Task: estimate the DFT-PBEsol result for intermetallic Fe7Ni3 (space group C2/m) (uniaxial strain ε = -1% along [001]).
Answer: theoretical band gap 0.0 eV

Task: estimate the DFT-PBEsol result for CdBe4S3Te2 (space group Imm2) (sheared by +3.38% between the [001] and [100] axes).
Answer: theoretical band gap 0.7 eV